According to r²SCAN on r²SCAN+rVV10 geometries, a Hf atom (bonded to 4 I, and to 4 Ir of the surface) of intact adsorbed HfI4 on bare Ir(111) (coverage 0.98 per nm²) (remark: partly dissociated, with a bond stretched by over 18%; at best metastable, as a reacted form is lower) has a net Bader charge of the hafnium atom in the ground state of 1.78 e, a Bader charge on core-ionised Hf, counting the hole's positive charge of 1.44 e and a Bader electron gain ΔN of the adsorbate in response to core ionization (overestimates the transferred charge) of 1.14.
According to r²SCAN+rVV10, antipolar orthorhombic (Pbca) Hf0.5Zr0.5O2 with V on 12.5% of the cation sites and N on 6.25% of the anion sites (stress-free, one quasi-random Hf14Zr14V4O60N4 cell) (remark: not checked against measurements) has a min(a_pc, b_pc, c_pc) of 4.969 Å, an intermediate edge length of the pseudocubic cell of 5.044 Å and a length of the longest pseudocubic cell edge of 5.201 Å.
According to RPBE ΔSCF on r²SCAN+rVV10 geometries, a C atom (bonded to H and 2 C; one of 3 alike) of intact adsorbed benzaldehyde on adsorbate-free Cu(111) (surface coverage 1.14 nm⁻²) (remark: not checked against measurements) has a core-level C 1s binding-energy shift (relative to C bonded to H and 2 C in gaseous benzaldehyde, 1.39 and 1.39 Å from its heavy neighbours, after adding the adsorbate-free surface's work function) of -1.79 eV.
At the r2SCAN level, vacancy-compensated, anion-doped Pca2₁ Hf0.5Zr0.5O2 with N on 3.12% of anion sites and 1.56% of O sites empty (zero stress, single Hf16Zr16O61N2 SQS, lowest-energy unconstrained switching path found, 32 f.u. reversed) (remark: not checked against measurements) shows a ferroelectric switching barrier of 45.4 meV per formula unit.
According to PBEsol, polar orthorhombic ZrO2 doped with 6.25% Al (cation-site basis) with both compensating (1.56%) and uncompensated (1.56%) vacancies on the O sites (zero stress, one Zr30Al2O62 SQS supercell, coherent switching path through the t-phase) (remark: not checked against measurements) has a ΔE between final and initial polarization states, E_final − E_initial, with dopants kept on their original sites of 50.3 meV per formula unit and a switched charge density along c divided by two (P_s) of 44.1 μC/cm².
At the r²SCAN+rVV10 level, polar orthorhombic (Pca21) Hf0.5Zr0.5O2 with Mg on 3.12% of the cation sites and compensating vacancies on 1.56% of the O sites ((001) layer biaxially strained by +3%, one Zr16Hf15MgO63 quasirandom cell, no configurational averaging) (remark: not checked against measurements) shows a ⟨ε^S⟩, static relative permittivity of 26.8, an ε_zz^S (static, z along the film normal) of 28.0, a mean optical dielectric constant of 4.80, a long-axis (a) static dielectric constant, strain-clamped of 21.0, an ε_22^S (static) of 31.3 and a static dielectric constant along the polar c axis at fixed strain of 28.0.
According to harmonic transition-state theory on RPBE//rev-vdW-DF2, cyclo[C(CHCH3)CHCHCHCH]_ads → cyclo[C(CHCH2)CHCHCHCH]_ads + H_ads at the ruthenium (0001) surface has a log10 of the forward rate constant in s⁻¹ at 200 °C of 6.5, a log10 of the forward rate constant in s⁻¹ at 300 °C of 7.6, a log10 of the forward rate constant in s⁻¹ at 400 °C of 8.4, a base-10 logarithm of the per-site reverse rate constant in s⁻¹ at 300 °C and unit coverages of 5.3 and a log10 of the reactive sticking coefficient at 300 °C of 0.0.
At the r2SCAN level, beryllium on the gallium sublattice at the Ga-core 90° Shockley partial dislocation in GaAs in F-43m (Burgers vector 1/6⟨112⟩, line along ⟨110⟩, glide plane (111), core structure: glide set, with the double-period reconstruction, one defect per 16.0 Å of line) (remark: this method missed its lab check in Si; includes the potential of a charged line, which depends on the cell) shows a segregation energy from the bulk (charge state -1) to the dislocation core (charge state +1), Fermi level at mid-gap, sign chosen so that positive means attraction of 0.11 eV and a dislocation binding energy of the defect with charge -1, positive if attractive of -0.23 eV.
According to r2SCAN, a free-standing 0.81 nm diameter [010] nanowire of TiSi2 in Fddd (with a the shortest axis and c the longest, 30 atoms per repeat, as Ti10Si20) (remark: this method missed its lab check on elements' work functions; partly reconstructed from the ideal cut; magnetic here, unlike the bulk, perhaps spuriously) has a work function of 3.91 eV.
According to r2SCAN, H-doped In2O3 (Ia-3, 4.17% of O sites substituted, 1.9×10²¹ cm⁻³) (neutral dopants arranged periodically, fixed undoped r2SCAN cell, without spin-orbit interaction) (remark: not checked against measurements) has a doping-induced shift of the lowest VBM-derived level of -0.101 eV, a spectral weight carried by the lowest component of the split valence band maximum of 32 %, a ΔE on doping of the 2nd-lowest split VBM level of -0.011 eV and a spectral weight of the second-lowest sublevel of the split valence band edge of 59 %.
At the RPBE level, Nb vacancy in NbSi2 in P6222 (remark: the same calculation in r2SCAN missed its lab check on diffusion in compounds) shows an effective defect formation energy in the stoichiometric compound at 300 °C of 2.21 eV.
At the HSE06-D3//r²SCAN+rVV10 level, ZrCp(NMe2)3 adsorbed on β-Si3N4(0001) with 6.0 OH and 6.0 NH per nm² (coverage 0.67 per nm², reacted: ZrC11H24N3 (with H from the surface, on O)) (remark: not checked against measurements; the surface is metastable, as it has a lower form; other products may be lower) shows a reactive chemisorption energy, gas-phase reference (negative = exothermic) of -1.59 eV.
According to RPBE//rev-vdW-DF2, the elementary step *SiOC(CH3)(CHC(CH3)(O)) → *acac + *Si over Co(0001) (acac: acetylacetonate) has a forward barrier E_a,fwd, referenced to the adsorbed reactant of 0.83 eV.
At the HSE06 level, Zn on W's site in 2H-WS2 in P63/mmc (with the pure elements as reservoirs) (remark: a lower state may be missing; a hybrid suits this metal reservoir poorly; not checked against measurements) shows a defect formation enthalpy with the Fermi energy at midgap of 4.86 eV, a lowest-formation-energy charge state at midgap of -1 e, a ΔE_f(q = -1) with the Fermi energy at the VBM of 5.66 eV and a ΔE_f(q = -2) with the Fermi energy at the VBM of 6.75 eV.
According to RPBE on r²SCAN geometries, Pd replacing Ti at the metal-centered coherent twin boundary (cations on the twin plane), (111), in TiN in Fm-3m (remark: not checked against measurements; the reference site may not be converged; a lower structure may be missing) has a ΔE_seg (site adjacent to the fault plane, nearest position, negative = segregation favored) of -0.343 eV.
According to binary-encounter-Bethe (BEB) theory on Hartree-Fock orbitals with an ωB97M-V threshold, gaseous CF3CF2CH3 (name: 1,1,1,2,2-pentafluoropropane) (remark: its ionization threshold is unsure) has a maximum total EI cross section of 9.76 Å².
At the rev-vdW-DF2 level, the conversion of 2 Ru(CO)4 and 3 SiH3N(CH3)2 gas molecules into one formula unit of solid Ru2Si3 plus 3 CH3NCH2, 8 CO and 6 H2 in the gas phase (remark: this method missed its lab check, putting depositions too far uphill) shows a ZPE-uncorrected reaction energy (electronic energies only) of 4.81 eV, a thermodynamic driving force as ΔG of reaction at 200 °C, each gas at 1 bar of -3.50 eV, a thermodynamic driving force as ΔG of reaction at 300 °C, each gas at 1 bar of -5.01 eV and a thermodynamic driving force as ΔG of reaction at 400 °C, each gas at 1 bar of -6.51 eV.
According to r2SCAN, In incorporated on the Sc sublattice in Al3Sc in Pm-3m (chemical-potential range limited by precipitation of the pure elements or by vacancies forming spontaneously, without other compounds as competing phases) (remark: not checked against measurements) has an In impurity formation energy in the Al-rich limit, referenced to bulk In of 1.72 eV and an In impurity formation energy in the Sc-rich limit, referenced to bulk In of 3.69 eV.
At the ωB97M-V//ωB97X-D3(BJ) level, the gas-phase abstraction reaction of H atoms with Ga(C2H5)3 to give Ga(CH3CH)(C2H5)2 and H2 shows an Eckart tunnelling factor κ at 100 °C for the highest TS of 3.4, an Eckart tunnelling factor κ at 200 °C for the highest TS of 2.1, an Eckart tunnelling factor κ at 300 °C for the highest TS of 1.7 and an Eckart tunnelling factor κ at 400 °C for the highest TS of 1.5.
According to r²SCAN on r²SCAN+rVV10 geometries, a C atom (in C4H11N2, which has no bond to the surface; bonded to 3 H and C) of reacted N,N'-dimethylacetamidine (turned into C4H11N2 (with H from the slab, with no bond to the surface)) on SiO2(101) (α-cristobalite, single SiOH: 4.9 nm⁻²) (surface coverage 0.61 nm⁻²) (remark: other products may be lower) has a net Bader charge of the carbon atom in the ground state of 0.02 e, a Bader charge on core-ionised C, counting the hole's positive charge of -1.14 e and a Bader electron gain ΔN of the adsorbate in response to core ionization (overestimates the transferred charge) of 0.08.
At the PBEsol on r²SCAN geometries level, Cu incorporated on the C sublattice in Ti2CN in I41/amd (ordered alloy) (remark: not checked against measurements) shows a solution energy of Cu relative to bulk Cu and diamond of 3.88 eV.
According to PBEsol, ScRh6P4 in P-6 (r2SCAN structure) has a specific Sharvin conductance, (0001) plane of 0.357 ×10¹⁵ S/m², a specific Sharvin conductance, (10-10) plane of 0.150 ×10¹⁵ S/m², a specific Sharvin conductance, (11-20) plane of 0.155 ×10¹⁵ S/m² and a specific Sharvin conductance, (10-11) plane of 0.312 ×10¹⁵ S/m².
According to RPBE ΔSCF on r²SCAN+rVV10 geometries, an O atom (bonded to Al and 2 Ru of the surface) of adsorbed atomic O on clean (110)-oriented RuAl surface (surface coverage 1.00 nm⁻²) (remark: its lab check passed, but had no case like this) has an E_B(O 1s) (E_F = 0, calibrated to one experimental line) of 529.90 eV.
At the RPBE//rev-vdW-DF2 level, H–Si bond scission of SiH* to H* + Si* over the Si termination of tetragonal WSi2(112) shows a forward barrier E_a,fwd, referenced to the adsorbed reactant of 0.28 eV.
At the scalar-relativistic LDA level, a neutral S atom interacting with a neutral Kr atom in vacuum (lowest electronic state found, relative to the separated-atom limit) (remark: not checked against measurements) shows an interatomic potential energy U(r) at r = 0.2 Å of 10692.0 eV, an interatomic potential energy U(r) at r = 0.25 Å of 6564.9 eV, an interatomic potential energy U(r) at r = 0.3 Å of 4265.0 eV, an interatomic potential energy U(r) at r = 0.35 Å of 2925.3 eV, an interatomic potential energy U(r) at r = 0.4 Å of 2102.7 eV and an interatomic potential energy U(r) at r = 0.45 Å of 1554.8 eV.
According to HSE06 on r²SCAN geometries, an O atom (bonded to 2 Ga and 1 Zn; 2.56 Å from the defect) at an O vacancy holding one H (charge -1; as H on metal; the missing O was bonded to 1 In and 2 Ga; nearest metals Ga at 1.4 Å, In at 1.9 Å, Ga at 2.1 Å, In at 3.4 Å and Ga at 3.5 Å) in In-Ga-Zn oxide (amorphous, 1:4:1 metal atomic ratio) (remark: such values missed their lab check; a learned potential made the glass; metals trap two of the electrons, and in HSE06 such forms are almost never as stable as charge +1; the sign means little, as η is near 1) has a ¹⁷O quadrupole coupling constant (C_Q) of -4.12 MHz.
At the rev-vdW-DF2 level, CH3CHC adsorbed on Mo(110) (remark: some starts fell apart, so it may be short-lived) shows an adsorbate net charge from Bader charge analysis of -1.07 e, a Δφ on adsorption at 1.12 nm² per adsorbate of -0.27 eV and a highest adsorbate normal-mode frequency (harmonic approximation) of 3015 cm⁻¹.
At the r²SCAN-D4//rev-vdW-DF2 level, solid Ge3NH9 (SMILES [GeH3][N]([GeH3])[GeH3]) (molecular crystal, space group P-1, Z = 2 in the primitive cell, hypothetical structure based on the Si analogue) (remark: the same calculation in rev-vdW-DF2 missed its lab check on differences between like compounds; melting and decomposition are ignored) shows a log10 vapour pressure (Pa) at -125 °C of -2.3, a log10 vapour pressure (Pa) at -75 °C of 2.0, a log10 vapour pressure (Pa) at -25 °C of 4.6, a log10 vapour pressure (Pa) at 25 °C of 6.3 and a T_subl at p_sat = 1 Torr of 200 K.
According to optB88-vdW on rev-vdW-DF2 geometries, an ordered monolayer of the carboxylic acid C5H10O2 (R-COOH → RCOO* + H*, R = butyl, H* on a surface anion) on unfunctionalized Cu2O(111) (packing density 4.84 molecules/nm², 3 per supercell) (remark: not checked against measurements; a non-stoichiometric surface may be more stable; not every molecule is bonded to the surface; protons moved, so the layer isn't quite the equation's product; includes a rearrangement of the surface) has a ΔE_rxn per molecule (vs uncoated surface + gas, negative if favourable) of -1.79 eV.
At the r2SCAN level, an interstitial Ar atom in cubic Y2O3 in Ia-3 (remark: the guest may have taken a host atom's site) shows a Bader charge of the Ar atom in charge state +2 of -0.04 e.
At the r2SCAN level, an interstitial W atom in GaAl7N8 in Cm (ordered alloy) (remark: the spin is unsure; a lower state may be missing) shows a local magnetic moment on the W atom in charge state +5, within its PAW sphere of 0.71 Bohr magnetons, a local magnetic moment on the W atom in charge state +4, within its PAW sphere of 1.39 Bohr magnetons, a local magnetic moment on the W atom in charge state +1, within its PAW sphere of 0.74 Bohr magnetons and a local magnetic moment on the W atom in charge state -1, within its PAW sphere of 0.10 Bohr magnetons.
According to HSE06 on r²SCAN geometries, an O atom (bonded to 1 Ga and 3 Zn; 3.54 Å from the defect) at an O vacancy holding one H (charge -1; as H on metal; the missing O was bonded to 1 Ga and 2 Zn; nearest metals Zn at 1.8 Å, Zn at 2.1 Å, Zn at 2.7 Å, Zn at 2.7 Å and Ga at 2.9 Å) in amorphous oxide of Ga and Zn in the atomic ratio 1:5 (remark: such values missed their lab check; a learned potential made the glass; metals trap two of the electrons, and in HSE06 such forms are almost never as stable as charge +1) has a ¹⁷O quadrupole coupling constant (C_Q) of -3.22 MHz.